DFT results

Compound	Space group	System	Theory	Remark	Result
rutile SnO2	P42/mnm	N on O's site next to Zn on Sn's site, charge +2, spin 1/2, about C1 symmetry, nucleus: O with 1 N at 1.35 Å and 2 Sn at 2.14 to 2.30 Å, 1.35 Å from the atom with the most spin	hybrid DFT (HSE06)	-	principal component of A(¹⁷O) with the smallest absolute value 7.75 MHz; oxygen-17 hyperfine interaction tensor eigenvalue with the middle absolute value 10.3 MHz; ¹⁷O A-tensor eigenvalue of largest magnitude -89.5 MHz; core-polarization contribution to the ¹⁷O isotropic hyperfine coupling constant 26.2 MHz
reaction Rh(hfac)(CO)2* → Rh(CO)2* + hfac* on Rh(211) precovered with 5.6 NH per nm²	-	1.78 nm² cell, hfac: hexafluoroacetylacetonate	rev-vdW-DF2	this method missed its lab check on clean surfaces' barriers; a lower path may have been missed; DFT didn't follow the whole path	activation energy from the adsorbed reactant 0.77 eV; TS energy vs. gas-phase reactant -1.83 eV
amorphous InGaZnO_x (In/Ga/Zn molar ratio 1/4/1)	-	Ga atom (bonded to 4 O; 3.66 Å from the defect) at an O vacancy (charge 0; the missing O was bonded to 2 Ga and 1 Zn; nearest metals Ga at 1.6 Å, Zn at 1.7 Å, Ga at 2.2 Å, Ga at 2.6 Å and In at 3.3 Å)	LAK on r²SCAN geometries	such values missed their lab check; a learned potential made the glass	nuclear quadrupole coupling constant C_Q of ⁷¹Ga 11.2 MHz
monoclinic hafnia	-	complex formed by a hydrogen interstitial defect and indium on the hafnium site, charge -1, spin 1/2, about C1 symmetry, nucleus: In with 7 O at 2.09 to 2.37 Å, part of the defect, 4.22 Å from the atom with the most spin	r²SCAN on HSE06 geometries	this charge is never the stable one; the isotropic part lacks core polarization	A_iso(¹¹⁵In) 4.75 MHz; anisotropic ¹¹⁵In hyperfine interaction constant b (A∥ = a + 2b) 0.19 MHz
amorphous InGaO_x (In/Ga = 1/2)	-	O atom (bonded to 1 In and 2 Ga; 3.44 Å from the defect) at interstitial H (charge +1; as a hydroxyl; nearest metals Ga at 2.3 Å, Ga at 2.7 Å, In at 2.7 Å, Ga at 2.8 Å and Ga at 2.9 Å)	HSE06 on r²SCAN geometries	such values missed their lab check; a learned potential made the glass; includes a lasting rearrangement of the glass	nuclear quadrupole coupling constant C_Q of ¹⁷O 5.19 MHz
protonolysis reaction BBr3(g) + (CH3)3CNH2(g) → BBr2NHC(CH3)3(g) + HBr(g)	-	-	r²SCAN-D4//ωB97X-D3(BJ)	the same calculation in ωB97M-V missed its lab check on activation energies	enthalpic barrier at 298 K from infinitely separated reactants along the singlet reaction path -24.5 kJ mol⁻¹
H_i point defect near the interface of a-HfO2 on a-In2O3	-	0.9 Å from interface 1 in a-In2O3, bonded to 1 O for q = +1 and to 2 In for q = -1, EF at the VBM of a-In2O3, relative to H2 molecules	DFT (r2SCAN)	one site in one model; not checked against measurements	E_f (q = +1) -2.53 eV
cubic boron nitride	-	lanthanum on the boron site, charge state +2	hybrid DFT (HSE06)	from a small supercell, whose images affect the defect strongly	smallest eigenvalue of the on-site force-constant matrix of La 31.4 eV/Å²; middle eigenvalue of the on-site force-constant matrix of La 31.4 eV/Å²; on-site force constant of La along the stiffest direction 69.3 eV/Å²
a-SiO2 with OH coverage of 4.1 nm⁻²	-	C atom (in C7H9O2Si; bonded to 3 H and O) of the adsorbed product of the step O-SiPh(OMe)2* + H2O → O-SiPh(OH)(OMe)* + MeOH (earlier: SiPh(OMe)3 binds at O-H and loses OMe as MeOH), adsorbed at an areal density of 0.69/nm²	PBEsol ΔSCF on r²SCAN+rVV10 geometries	not checked against measurements; one small patch, and a learned potential made the glass; the surface is metastable, as it has a lower form; the product may have lower forms	core-level C 1s binding-energy shift relative to C bonded to 3 H and O in gaseous SiPh(OMe)3 0.27 eV
NH2/NH-terminated β-Si3N4(0001) (6.0 NH2 nm⁻², 6.0 NH nm⁻²)	-	band of the wag of NH2 bonded to Hf and Si (one mode per cell) at the reacting site after the step N-H* + Hf(NMe2)4 → N-Hf(NMe2)3* + HNMe2, supercell cross-section 1.5 nm²	r²SCAN+rVV10	the product may have lower forms	relative contribution of the named vibration to the band 67 %
amorphous InGaO_x (In/Ga = 2/1)	-	Ga atom (bonded to 4 O; to 5 O without the defect; 3.24 Å from the defect) at two interstitial H from a split H2 (charge 0; as one H on metal and a hydroxyl; the metals nearest to either H are In at 1.7 Å, Ga at 2.5 Å, In at 2.7 Å, In at 2.8 Å and In at 3.0 Å)	HSE06 on r²SCAN geometries	such values missed their lab check; a learned potential made the glass	nuclear quadrupole coupling constant C_Q of ⁷¹Ga 12.8 MHz
a single Fe adatom at a B step (with a triangular microfacet) of Au(111)	-	-	transition-state theory on RPBE with r²SCAN+rVV10's prefactor	the same calculation in r2SCAN+rVV10 missed its lab check on barriers	hopping rate per path for step descent at 25 °C 56000 s⁻¹; hopping rate per path for step descent at 100 °C 2e+06 s⁻¹; hopping rate per path for step descent at 250 °C 1.2e+08 s⁻¹; hopping rate per path for step descent at 400 °C 1.2e+09 s⁻¹
pristine Ru(0001)	-	band of the antisymmetric Si-Cl stretch of Cl bonded to Ru and Si (one mode per cell) at the reacting site after the step SiCl4 → SiCl3* + Cl*, supercell cross-section 1.0 nm²	DFT (PBEsol)	not checked against measurements; the product may have lower forms	IR band intensity per simulation cell (electric field along the surface normal) 0.0 km/mol
freestanding (111)-oriented cubic fluorite CeO2 (Fm-3m) film 5 cation layers thick	-	1 O replaced by 2 Cl apiece on each surface per 51 Å² cell	r²SCAN+rVV10	not checked against measurements	surface energy per unit area (mean of both faces, relative to the crystal and free HCl and H2O at 0 K) 0.46 J/m²; energy relative to the bulk cubic (fluorite, Fm-3m) phase and free HCl and H2O at 0 K 147.6 meV per cation; reaction energy relative to the bare film per O replaced by 2 Cl, consuming HCl and releasing H2O (negative if favorable) -1.883 eV; magnitude of the vacuum-level offset between the two faces 0.00 eV; Δ(E_vac − E_VBM) relative to the bare film (bulk VBM, mean of the two faces) 1.42 eV
the reaction SiH3Cl* → SiH2Cl* + H* on Si-terminated PtSi(011) (axes b < a < c) precovered with 3.8 CH2CHCH2 per nm²	-	1.58 nm² cell	harmonic transition-state theory on RPBE//rev-vdW-DF2	-	log₁₀(k_−1/s⁻¹), reverse step, per site with θ = 1 for each reacting adsorbate, T = 300 °C 3.9; common logarithm of the reaction probability per surface collision from the gas phase at 300 °C, layer blocking not included -12.2
β-Ga2O3	C2/m	Fe on Ga's site next to Zr on Ga's site, charge +1, spin 5/2, on the Ga site with 6 O at a mean 2.00 Å and the Ga site with 6 O at a mean 2.00 Å, about C1 symmetry, nucleus: O with 2 Ga at 1.84 to 1.95 Å and 1 Fe at 1.92 Å, 1.92 Å from the atom with the most spin	hybrid DFT (HSE06)	-	Fermi contact hyperfine coupling a_iso of ¹⁷O -14.0 MHz; axial component of the ¹⁷O hyperfine tensor, (A∥ − A_iso)/2 -2.64 MHz; ¹⁷O quadrupole coupling constant 4.17 MHz; EFG asymmetry parameter η 0.78; spin density integrated over the atom's Voronoi cell 0.157 electrons; atomic s spin population ρs (PAW sphere) 0.009 electrons
titanium silicocarbide	P63/mmc	hafnium on the silicon site	RPBE on r²SCAN geometries	not checked against measurements	defect formation energy of dissolved Hf, chemical potentials fixed by bulk Hf and bulk Si 1.65 eV
ZnO	P63mc	Hg on Zn's site at the threading screw (c-type) dislocation, Burgers vector [0001], line along [0001], lowest core structure found, one defect per 10.4 Å of line	DFT (r2SCAN)	this method missed its lab check in Si	binding energy to the dislocation (positive = attractive) at a Fermi level 0.1 eV above the VBM 1.27 eV; binding energy to the dislocation (positive = attractive) at a Fermi level 1.17 eV above the VBM 1.27 eV
otherwise hydrogen-passivated GaN(0001) with an in-plane strain of +3.0%	-	reaction NH3(g) + CH3* → NH2* + CH4(g) (exchange with a surface group; the molecule's H atom bonds to the surface group's C atom, and the rest of the molecule stays on the surface) at a surface Ga atom, three-quarters of the surface atoms H-terminated, an adjacent Ga among them, A = 1.11 nm² per cell	transition-state theory on RPBE//r²SCAN+rVV10	not checked against measurements	base-10 logarithm of the per-site rate (s⁻¹, per free site) of barrier crossing from the gas at 1 Torr and 700 °C 0.2; base-10 logarithm of the per-site rate (s⁻¹, per free site) of barrier crossing from the gas at 1 Torr and 900 °C 0.6; base-10 logarithm of the per-site rate (s⁻¹, per free site) of barrier crossing from the gas at 1 Torr and 1100 °C 0.9; log10 of the rate constant in s⁻¹ from the adsorbed state at 700 °C 5.9; log10 of the rate constant in s⁻¹ from the adsorbed state at 900 °C 7.1; log10 of the rate constant in s⁻¹ from the adsorbed state at 1100 °C 8.0
SiC	P63mc	recoiling C atom, 4H polytype, on one of the polytype's inequivalent sites, bonded to 4 Si, 192-atom cell at 0 K, kicked about 3° off [0001], 68° from pointing at a bonded neighbour, on a line that passes 0.2 Å from the Si atom 3.1 Å ahead, one trajectory after a recoil of 97.2 eV	HSE06 on r²SCAN geometries	not checked against measurements	stored energy of the relaxed damage 17.79 eV
magnesia	-	carbon on the oxygen site, M_tot = 1 μ_B at q = +3, M_tot = 2 μ_B at q = +2, metastable state at q = +3	DD-r²SCAN	it has rearranged away from the named sites; one charge is never the lowest (negative U)	(3+/2+) triple donor level above the valence band 2.16 eV; (3+/2+) triple donor level below the conduction band 6.46 eV
polar orthorhombic (Pca21) ZrO2 with Be on 3.12% of the cation sites and compensating vacancies on 1.56% of the O sites	-	(001) film at -2% biaxial strain, one quasi-random Zr31BeO63 cell, uniform polarization reversal with the polar and spacer layers swapping roles	DFT (PBEsol)	not checked against measurements	ferroelectric switching energy barrier 20.9 meV per formula unit; energy of the switched state relative to the initial state, with the dopant sites unchanged -12.3 meV per formula unit; Ps = ΔP/2 along the c axis 52.1 μC/cm²
aqueous conversion of [Sr(C6H4O2)(OH)(H2O)6]⁻ (distorted capped square antiprismatic, singlet, ligand bound by 2 phenolic O) to [Sr(C6H4O2)(OH)(H2O)4]⁻ (capped trigonal prismatic, singlet, ligand bound by 2 phenolic O)	-	balanced by liquid water; ligand, in any protonation state: catecholate	LC-ωPBE-D3(BJ)/SMD//B3LYP-D4 with no outer waters	not checked against measurements	standard free energy change ΔG° at 25 °C 3.0 kJ mol⁻¹
aqueous [Mn(C3H4N2)2(H2O)4]²⁺ ion	-	octahedral, sextet, ligand bound by 2 ring N, protonated at ring N ×2; ligand, in any protonation state: imidazole	B3LYP-D4/C-PCM with no outer waters	-	Mn-N(ring) coordination bond length 2.187 Å; shortest bond distance between manganese and an aqua ligand 2.253 Å; longest Mn–OH2 bond length 2.268 Å